A La_Lu center in Lu₃TlC (No. 221) (1 out of 24) was studied in r²SCAN+SOC, where its substitution energy equals 1.06 eV.